DFT results

compound, space group, method, formation energy [eV/atom]
orthorhombic Ti2Ni3Ir3, Pmmm, DFT (r2SCAN), -0.6